| compound | case | theory | remark | ΔE<sub>B</sub>(O 1s, initial state) with respect to the pristine-film O average [eV] | defect-induced initial-state shift in the O 1s binding energy of the same atom [eV] |
|---|---|---|---|---|---|
| amorphous-phase InGaZnO<sub>4</sub> | O atom (bonded to 2 In and 1 Ga; 2.87 Å from the defect) at an O vacancy holding one H (charge +1; as H on metal; the missing O was bonded to 2 In and 1 Ga; nearest metals Ga at 1.9 Å, In at 2.1 Å, In at 2.7 Å, In at 3.5 Å and In at 3.6 Å) | r²SCAN | not checked against measurements; a learned potential made the glass; without the cell's charged background, about 0.2 eV higher per unit of positive charge; with the core hole its sign may differ | -0.14 | 0.01 |